Simulation summary

According to PBEsol+DMFT, V4CoOs3 in Im-3m has a highest long-lived on-site d-electron moment in the paramagnetic (PM) phase of 1.104 μB and a largest instantaneous d-shell magnetic moment of 1.830 μB. According to PBEsol+DMFT, a neutral Cu-on-Y antisite in Y3NiCu2Al3 in P31m (27 atoms per supercell) has a highest long-lived on-site d-electron moment in the paramagnetic (PM) phase of 0.059 μB and a largest instantaneous d-shell magnetic moment of 0.995 μB. At the PBEsol+DMFT level, Ti2Ir2Co2ZnAl in P-4m2 shows a highest long-lived on-site d-electron moment in the paramagnetic (PM) phase of 0.451 μB and a largest instantaneous d-shell magnetic moment of 1.567 μB. According to PBEsol+DMFT, a neutral vacant Ir site in CrFe4Ir in F-43m (24 atoms per supercell) has a highest long-lived on-site d-electron moment in the paramagnetic (PM) phase of 1.360 μB and a largest instantaneous d-shell magnetic moment of 2.602 μB. At the PBEsol+DMFT level, Na substituting for Sr in Sr2RuZnO6 in C2/m (1 in 8) shows a highest long-lived on-site d-electron moment in the paramagnetic (PM) phase of 1.400 μB and a largest instantaneous d-shell magnetic moment of 2.080 μB. At the PBEsol+DMFT level, MnCo3Al4 in P4/mmm shows a highest long-lived on-site d-electron moment in the paramagnetic (PM) phase of 2.005 μB and a largest instantaneous d-shell magnetic moment of 2.599 μB. According to PBEsol+DMFT, a Bi-on-Fe substitution (site 2 of 4) in Fe13Ge3 in Pm-3m (substitution level 1/26) has a highest long-lived on-site d-electron moment in the paramagnetic (PM) phase of 2.403 μB and a largest instantaneous d-shell magnetic moment of 2.646 μB. At the PBEsol+DMFT level, a neutral Cu-on-Ru antisite in RuCuCo2Al4 in I4/mmm (32-atom cell) shows a highest long-lived on-site d-electron moment in the paramagnetic (PM) phase of 0.154 μB and a largest instantaneous d-shell magnetic moment of 1.364 μB. At the PBEsol+DMFT level, a neutral vacant Se site (site 6 of 8) in Ti2NbMoSe8 in Cm (24 atoms per supercell) shows a highest long-lived on-site d-electron moment in the paramagnetic (PM) phase of 0.332 μB and a largest instantaneous d-shell magnetic moment of 1.848 μB. According to PBEsol+DMFT, WMo2Al in P4_2/mmc has a highest long-lived on-site d-electron moment in the paramagnetic (PM) phase of 0.047 μB, a largest instantaneous d-shell magnetic moment of 1.750 μB and an effective mass enhancement of 1.068. According to PBEsol+DMFT, the (001) surface of Ti3V2N4 in C2/m (12.4 Å film) has a highest long-lived on-site d-electron moment in the paramagnetic (PM) phase of 0.769 μB, a largest instantaneous d-shell magnetic moment of 1.989 μB and an effective mass enhancement of 1.522. At the PBEsol+DMFT level, Fe2Ir3Zn in P4/mmm shows a highest long-lived on-site d-electron moment in the paramagnetic (PM) phase of 1.250 μB, a largest instantaneous d-shell magnetic moment of 2.143 μB and an effective mass enhancement of 2.159. According to PBEsol+DMFT, a neutral vanadium-on-Al antisite in V2CoAl in I4/mmm (32 atoms per supercell) has a highest long-lived on-site d-electron moment in the paramagnetic (PM) phase of 0.317 μB and a largest instantaneous d-shell magnetic moment of 1.906 μB. According to PBEsol+DMFT, a Cu-on-Cr substitution in WCrMn4 in F-43m (substitution level 1/4) has a highest long-lived on-site d-electron moment in the paramagnetic (PM) phase of 0.952 μB and a largest instantaneous d-shell magnetic moment of 2.311 μB. At the PBEsol+DMFT level, a Cd-on-Fe substitution in tetragonal iron disilicide (substitution level 1/8) shows a highest long-lived on-site d-electron moment in the paramagnetic (PM) phase of 0.378 μB and a largest instantaneous d-shell magnetic moment of 1.626 μB. At the PBEsol+DMFT level, an In-on-Zr substitution in Zr3TiSe8 in R-3m (substitution level 1/6) shows a highest long-lived on-site d-electron moment in the paramagnetic (PM) phase of 0.035 μB and a largest instantaneous d-shell magnetic moment of 1.409 μB.